Calculated properties

PBE+D3(BJ) predicts that trigonal I1 P1 Zr1 (#156) has a formation energy of -0.97 eV per atom.